DFT results

amorphous InGaZnO4 surface with OH at an areal density of 6.9 nm⁻², surface Ga atom (bonded to 4 O, and to O of the adsorbate; 2.3 Å below the adsorbate-free surface's top heavy atom) beside the adsorbed product of the step O-GaEt2* + H2O → O-GaEt(OH)* + C2H6 (earlier: GaEt3 binds at O-H and loses Et as C2H6), areal coverage of 0.86 per square nanometer / PBEsol ΔSCF on r2SCAN+rVV10 geometries (remark: its lab check passed, but had no case like this; one small patch, and a learned potential made the glass; the surface is metastable, as it has a lower form; its calibration, in a metal, may not carry over; the product may have lower forms) / Ga 2p3/2 binding energy (referenced to the vacuum level of the adsorbate-free surface, calibrated to one measured line): 1121.73 eV
bare (10-10) face of GaN, surface Ga atom (bonded to 3 N, and to Cl of the adsorbate; 0.1 Å below the adsorbate-free surface's top heavy atom) beside reacted AlMe2Cl (split into CH3AlCl (on Ga and N) and CH3 (on Ga)), areal coverage of 1.01 per square nanometer / HSE06 ΔSCF on r2SCAN+rVV10 geometries (remark: its lab check passed, but had no case like this; its calibration, in a metal, may not carry over; other products may be lower) / Ga 2p3/2 binding energy (referenced to the vacuum level of the adsorbate-free surface, calibrated to one measured line): 1122.07 eV
bare (110) face of GaAs, surface Ga atom (bonded to 3 As, and to C of the adsorbate; 0.3 Å below the adsorbate-free surface's top heavy atom) beside intact adsorbed MgCp2, areal coverage of 0.74 per square nanometer / r2SCAN ΔSCF on r2SCAN+rVV10 geometries (remark: its lab check passed, but had no case like this; partly dissociated, with a bond stretched by over 18%; its calibration, in a metal, may not carry over) / Ga 2p3/2 binding energy (referenced to the vacuum level of the adsorbate-free surface, calibrated to one measured line): 1121.75 eV
bare In0.5Ga0.5As(110), surface Ga atom (bonded to 3 As, and to O of the adsorbate; 0.6 Å below the adsorbate-free surface's top heavy atom) beside intact adsorbed H2O, coverage 0.69 per nm² / PBEsol ΔSCF on r2SCAN+rVV10 geometries (remark: its lab check passed, but had no case like this; the alloy is an ordered stand-in; its calibration, in a metal, may not carry over) / Ga 2p3/2 binding energy (referenced to the vacuum level of the adsorbate-free surface, calibrated to one measured line): 1121.78 eV